Ag<sub>2</sub>AlGaSe<sub>4</sub> (space group I-42m, #121) | DFT (PBE) | density ρ: 5.119 g/cm3 | average nearest-neighbor distance ⟨d<sub>NN</sub>⟩: 2.501 Å